Computed values

r2SCAN+rVV10 run on Ba5PtSe4 (space group I4/mmm, No. 139) finished: √⟨u_c²⟩ of Ba at 298 K = 0.106 Å, rms displacement of Ba perpendicular to c at 298 K = 0.106 Å, √⟨u_c²⟩ of Pt at 298 K = 0.115 Å, rms displacement of Pt perpendicular to c at 298 K = 0.138 Å, √⟨u_c²⟩ of Se at 298 K = 0.107 Å, rms displacement of Se perpendicular to c at 298 K = 0.104 Å
r2SCAN+U run on double perovskite La2FeCrO6 (space group P2_1/c, No. 14) finished: square root of the a-axis mean-square displacement of La at 298 K = 0.070 Å, root-mean-square displacement of lanthanum atoms along b at 298 K = 0.073 Å, √⟨u_c²⟩ of La at 298 K = 0.069 Å, square root of the a-axis mean-square displacement of Fe at 298 K = 0.062 Å, root-mean-square displacement of iron atoms along b at 298 K = 0.062 Å, √⟨u_c²⟩ of Fe at 298 K = 0.061 Å